Calculated properties

| compound | symmetry | theory | result |
|---|---|---|---|
| InAl₂Br₈ | No. 12 | DFT-HSE06 | computed min. direct gap 0.99 eV |
| Sr₂MgSe₃ | No. 62 | DFT-HSE06 | computed min. direct gap 3.10 eV; computed SOC-corrected band gap 3.03 eV |
| ZnPSeS₂ | No. 12 | DFT-HSE06 | computed min. direct gap 3.09 eV; computed SOC-corrected band gap 2.78 eV |
| AlSBr | No. 29 | DFT-HSE06 | computed min. direct gap 5.03 eV; computed SOC-corrected band gap 4.81 eV; computed spin-orbit-corrected direct band-gap energy 4.90 eV |